Computed values

Crystal & Symmetry & System & experiment & Functional & Remark & Calculated band gap [eV] \\
\hline
Zn2Pb3S2Te3 & Cm, no. 8 & (010) slab, 4.1 Å film & - & hybrid DFT (HSE06) & - & 2.2 \\
Sn4AgMg5 & P4/mmm, no. 123 & (110) slab, 7.0 Å film & - & WC & - & 0.0 \\
HfTi3Si4 & Pmc21 & - & - & optB88-vdW & - & 0.0 \\
Zn4CdSSe4 & I-4m2, no. 119 & - & - & hybrid DFT (HSE06) & - & 2.2 \\
ZrSHBr & R3m, no. 160 & - & - & HSE06+D3 & - & 2.9 \\
RbFr4Br5 & Immm, no. 71 & (010) slab, 7.3 Å film & - & sX-LDA & - & 4.6 \\
Nb4Si4BiSb3 & I4mm, no. 107 & - & - & DFT (r2SCAN) & - & 0.0 \\
CoScGe & P-62m, no. 189 & (10-10) slab, 22.0 Å film & - & HSE12s & - & 0.0 \\
Sc2Se2Te & Immm, no. 71 & - & - & HSEsol & - & 1.4 \\
InCuRhZr & - & (110) film, about 9 Å thick, with Ag for the outermost Cu & - & HSE12+SOC & - & 0.0 \\
PbCaTe2 & P4/mmm, no. 123 & - & - & DFT (PBEsol) & - & 1.0 \\
In2CoNiSb2 & R3m & (11-20) surface, 4.3 Å film & - & hybrid DFT (HSE06) & - & 0.0 \\
14H polytype of lead iodide & - & - & PbI2 (P-3m1): band gap 2.4 eV & HISS & - & 3.1 \\
HfCrFeAl & F-43m & (110) surface, 6.5 Å film & - & DFT-LDA & - & 0.0 \\
YAlN2 & Pna21 & - & - & hybrid DFT (HSE06) & - & 3.5 \\
PbNb8 & I4/mmm, no. 139 & - & - & OFR2 & - & 0.0 \\
Mg2AgInSe4 & Cm & (010) surface, 4.3 Å film & - & hybrid DFT (HSE06) & - & 2.8 \\
Co4AsP3S4 & Cm, no. 8 & - & - & hybrid DFT (HSE06) & - & 1.0 \\
Al2Cr & - & (001) film, about 12 Å thick & - & hybrid DFT (HSE06) & - & 0.0 \\
GaNiPt & P-1, no. 2 & - & - & PBEsol+DMFT & - & 0.0 \\
PdBaP & P-6m2, no. 187 & (11-20) slab, 6.2 Å film & - & DFT (PBEsol) & - & 0.0 \\
Cu3Ir & R-3m, no. 166 & (11-20) slab, 7.8 Å film & - & hybrid DFT (HSE06) & - & 0.0 \\
CaTiF6 & - & (001) film, about 8 Å thick, with Cl for the outermost F & - & DFT (PBEsol) & - & 3.4 \\
MgMoF6 & C2/m & sheet, 1 layer & - & HSE06+D3 & - & 2.3 \\
SnCa2S4 & Pbam, no. 55 & (100) slab, 14.1 Å film & bulk SnCa2S4 (orthorhombic): band gap 2.32 eV & hybrid DFT (HSE06) & - & 1.5 \\
Sc3Zr2Co2 & - & (001) film, about 15 Å thick (on the ordered crystal's own axes) & - & hybrid DFT (HSE06) & - & 0.0 \\
Au3Pd3Mg & P6_3/m, no. 176 & - & - & DFT (PBEsol) & - & 0.0 \\
SnHgCa2 & Fm-3m, no. 225 & (110) slab, 13.3 Å film & - & hybrid DFT (HSE06) & - & 0.0 \\
Ag3Au2Pd2 & C2/m, no. 12 & (100) slab, 8.8 Å film & - & optB86b-vdW & - & 0.0 \\
RhLa2CaS2O4 & P-1, no. 2 & - & - & hybrid DFT (HSE06) & doubtful & 1.0 \\
W3Nb2Ta & P4/mmm, no. 123 & (110) slab, 9.1 Å film & - & HSE03 & - & 0.0 \\
titanium monosilicide (TiSi) & Cmcm, no. 63 & (010) slab, 9.3 Å film & bulk TiSi (Pnma): band gap 0 eV (metallic, no gap) & vdW-DF2 & - & 0.0 \\